formula  symmetry  case  theory  remark  result
ferroelectric orthorhombic hafnium(IV) oxide  -  $\mathrm{Si_{Hf}}$–$\mathrm{Sc_{Hf}}$  hybrid DFT (HSE06)  the host may rearrange around Sc_Hf–Si_Hf(+2); another spin is within 0.1 eV  net spin moment (charge +2) 3 μB
4H-carborundum  No. 186  $\mathrm{V_{Si}}$–$\mathrm{Sc_{Si}}$  hybrid DFT (HSE06)  Sc_Si–v_Si(-1) can rearrange into a lower defect; Sc_Si–v_Si can rearrange into a lower defect; another spin is within 0.1 eV  net spin moment (charge -1) 2 μB
wurtzite aluminium nitride  -  $\mathrm{Zn_{Al}}$–$\mathrm{C_{N}}$  hybrid DFT (HSE06)  C_N–Zn_Al(+4) can rearrange into a lower defect; C_N–Zn_Al(+4) may not be converged  net spin moment (charge +4) 0 μB
bixbyite diindium trioxide  No. 206  $\mathrm{V_{In}}$–$\mathrm{Mo_{In}}$  hybrid DFT (HSE06)  -  net spin moment (charge 0) 0 μB
monoclinic ZrO2  P21/c  Ca on Zr's site next to Ca on Zr's site  hybrid DFT (HSE06)  -  net spin moment (charge -4) 0 μB
beta-Ga2O3  C2/m  N on O's site next to a vacancy of Ga  hybrid DFT (HSE06)  N_O–v_Ga can rearrange into a lower defect  net spin moment (charge +4) 0 μB; net spin moment (charge +3) 1 μB; net spin moment (charge -3) 1 μB
alpha-quartz silicon(IV) oxide  -  $\mathrm{Zr_{Si}}$–$\mathrm{Al_{Si}}$  hybrid DFT (HSE06)  -  net spin moment (charge 0) 1 μB; net spin moment (charge -1) 0 μB
ordered Hf$_{0.5}$Zr$_{0.5}$O$_2$  No. 7  $\mathrm{Si_{Hf}}$–$\mathrm{Ga_{Hf}}$, chemically ordered alloy  hybrid DFT (HSE06)  the host may rearrange around Ga_Hf–Si_Hf(+1)  net spin moment (charge +1) 2 μB
alpha-Al2O3  R-3c  C on Al's site  hybrid DFT (HSE06)  the host may rearrange around C_Al(-3); another spin is within 0.1 eV  net spin moment (charge -3) 2 μB
wurtzite GaN  P63mc  P on N's site next to interstitial Be  hybrid DFT (HSE06)  the host may rearrange around P_N–Be_i(0)  net spin moment (charge 0) 0 μB
beta-Si3N4  P63/m  B on Si's site next to O on N's site  hybrid DFT (HSE06)  -  net spin moment (charge 0) 0 μB; net spin moment (charge -2) 0 μB